formula  symmetry  system  theory  remark  result
α-cristobalite SiO2(101) surface with 4.9 single silanol groups per nm²  -  band of the antisymmetric C-H stretch of CH3 bonded to Al (8 modes per cell) at the reacting site after the step O-SiMe3* + Al2Me6 → O-Al2Me5* + SiMe4 (earlier: SiMe3(NMe2) binds at O-H and loses NMe2 as HNMe2), cell area 1.6 nm²  rev-vdW-DF2  not checked against measurements; the product may have lower forms  infrared intensity (per cell, field normal to the surface) 34 km/mol
monoclinic hafnium oxide  -  tin-copper pair (Sn_Hf–Cu_i), charge 0, spin 1/2, about C1 symmetry, nucleus: Sn with 5 O at 2.03 to 2.21 Å and 1 Cu at 2.45 Å, part of the defect and with the most spin  DD-PBE0 on HSE06 geometries  this charge is never the stable one  net spin on the atom (in its Voronoi cell) 0.348 electrons
bond cleavage in CH3CH2I* to yield CH2CH2I* and H* on Ir(111) with an acetylacetonate adlayer of 3.1 ligands nm⁻²  -  1.61 nm² cell, acac: acetylacetonate  harmonic transition-state theory on RPBE//rev-vdW-DF2  the layer rearranges into a higher form than its reference, and a lower one may exist; an adsorbed state may be short-lived; the layer rearranges into a lower form than its reference; the layer has a lower arrangement that the search missed; the barrier may be too high, as the path starts above the reactants' lowest state; the search may have missed a lower arrangement of the layer  log10 of the backward rate constant in s⁻¹ (300 °C, per site at unit coverages) 4.5
Si–H bond cleavage in the silicon cluster model SiH(SiH3)2-H by HF2⁻ in aqueous solution  -  etchant 1 mol dm⁻³, 1 additional explicit solvent water, associative mechanism  ωB97M-V/C-PCM//B3LYP-D4  this method missed its lab check; no saddle was found, so a constrained structure stands in for it; with so few waters the separated reactants lie too high, so the etchant seems too reactive  Gibbs energy of the second transition state relative to the separated reactants (Si-H breaks and H transfer, 25 °C) 83.9 kJ/mol
AlN(0001), with OH on three in four of the top Al atoms and H2O on the rest  -  band of the O-H stretch of weakly hydrogen-bonded OH bonded to Al (the lower in wavenumber of 2 such; 6 modes per cell), 1.0 nm² cell  rev-vdW-DF2  the slab has an unscreened polarization field  mean length of the stretching bonds 0.978 Å
pristine (-111) facet of m-ZrO2  -  C atom (bonded to 2 C and F, and to Zr of the surface) of intact adsorbed hexafluorobutadiene, surface coverage 0.75 nm⁻²  PBEsol ΔSCF on r2SCAN+rVV10 geometries  not checked against measurements; at best metastable, as a reacted form is lower  core-level C 1s binding-energy shift (relative to C bonded to 2 C and F in gaseous C4F6) -3.01 eV
dimerized Ge(100)-(2×1) with one terminal Ge-H bond per dimer atom  -  etch step (*Ge)2(*GeH)Ge• + Cl2(g) → (*Ge)2(*GeH)GeCl + Cl(g) (the dangling bond taking Cl from Cl2), 1.28 nm² surface cell  RPBE//r2SCAN+rVV10  not checked against measurements; without the halogen atom's spin-orbit coupling  adsorption energy before reaction (negative if bound) 0.04 eV
Mo(110)-(2×1)-O surface (0.5 ML, threefold hollow sites)  -  reaction Hf(NMe2)4 → Hf(NMe2)3* + NMe2* (dissociative adsorption), 1.12 nm² surface cell  RPBE//r2SCAN+rVV10  not checked against measurements  reaction energy (from the separated reactants to the product) 0.56 eV; reaction energy (from the separated reactants to the product, at the best site found) 0.03 eV
V_O–N pair near the orthorhombic Hf0.5Zr0.5O2(100)/amorphous Al2O3 heterointerface  -  depth in a-Al2O3 = 0.0 Å, relative to interface 1  HISS  one site in one model; a lower structure may be missing; not checked against measurements  passivation reaction energy (negative if exothermic) exchanging atoms with N2 molecules (Fermi level at mid-gap of orthorhombic Hf0.5Zr0.5O2) 2.10 eV; passivation reaction energy (negative if exothermic) from NH3, releasing 3/2 H2 (Fermi level at mid-gap of orthorhombic Hf0.5Zr0.5O2) 3.32 eV
amorphous Ga-Zn oxide (Ga:Zn = 2:1)  -  O atom (neighbours Ga at 1.83 Å (which has 3 O), Ga at 1.98 Å (5 O), Ga at 2.07 Å (5 O); 2.87 Å from the defect) at an O vacancy (charge 0; the missing O was bonded to 2 Ga and 1 Zn; nearest metals Ga at 1.5 Å, Ga at 1.6 Å, Zn at 1.6 Å, Zn at 3.7 Å and Ga at 3.8 Å)  r2SCAN ΔSCF  not checked against measurements; a learned potential made the glass  core-level O 1s binding-energy shift (relative to its element's mean in the defect-free film) -0.73 eV
β-Ga2O3  C2/m  Bi on Ga's site, charge +1, spin 1/2, on the Ga site with 6 O at a mean 2.00 Å, about Cs symmetry, nucleus: Bi with 6 O at 2.14 to 2.25 Å, part of the defect and with the most spin  PBEsol on HSE06 geometries  the isotropic part lacks core polarization  isotropic ²⁰⁹Bi hyperfine coupling a 24191 MHz; axial ²⁰⁹Bi hyperfine coupling b (A∥ = a + 2b) -4.21 MHz
amorphous In-Zn oxide (In:Zn = 2:1)  -  In atom (bonded to 5 O; 3.21 Å from the defect) at an O vacancy holding two H (charge +2; as one H on metal and a hydroxyl; the missing O was bonded to 3 In and 1 Zn; nearest metals In at 2.1 Å, In at 2.1 Å, In at 2.6 Å, Zn at 2.9 Å and In at 3.2 Å)  DFT (r2SCAN)  not checked against measurements; a learned potential made the glass; without the cell's charged background, about 0.2 eV higher per unit of positive charge; with the core hole its sign may differ  initial-state In 1s binding-energy shift (relative to its element's mean in the defect-free film) 0.29 eV; initial-state In 1s binding-energy shift (relative to the same atom without the defect) 0.14 eV
bare Pt(111)  -  surface Pt atom (bonded to 9 Pt, and to Cl of the adsorbate; level with the adsorbate-free surface's top heavy atom; one of 3 alike) beside the adsorbed product of the step SiCl4 → SiCl3* + Cl*, coverage 0.94 per nm²  r2SCAN ΔSCF on r2SCAN+rVV10 geometries  its lab check passed, but had no case like this; the program warned about the relaxation's electronic state; the product may have lower forms  core-level Pt 4f7/2 binding energy (from the Fermi level, calibrated to one measured line) 70.95 eV; core-level Pt 4f7/2 binding-energy shift (relative to the substrate's own line) -0.11 eV; initial-state part of the Pt 4f7/2 shift (relative to the substrate's own line) -0.23 eV; final-state (screening) part of the Pt 4f7/2 shift (relative to the substrate's own line) 0.12 eV
wurtzite gallium nitride  P6_3mc  fluorine-iron pair (F_N–Fe_Ga), charge +1, spin 2, about Cs symmetry, nucleus: Fe with 3 N at 1.94 to 1.95 Å, part of the defect and with the most spin  hybrid DFT (HSE06)  transition-metal guests' couplings missed their lab check; the orbital term is left out, and may be large  principal ⁵⁷Fe hyperfine value (smallest in size) -11.7 MHz; principal ⁵⁷Fe hyperfine value (middle in size) -11.7 MHz; principal ⁵⁷Fe hyperfine value (largest in size) -27.0 MHz; core-polarization part of the isotropic ⁵⁷Fe hyperfine coupling -29.7 MHz
Si  Fd-3m  Mn on Si's site at the 30° Shockley partial, Burgers vector 1/6⟨112⟩, line along ⟨110⟩, glide plane (111), core structure: glide set, with its core atoms paired along the line, one defect per 15.4 Å of line  HSE06 on r2SCAN geometries  the same calculation in r2SCAN missed its lab check  binding energy to the dislocation (positive if they attract, Fermi level at mid-gap, charge -1 at the core and 0 in the bulk) 1.12 eV; binding energy to the dislocation (positive if they attract, charge 0) 1.04 eV; binding energy to the dislocation (positive if they attract, charge -1) 1.16 eV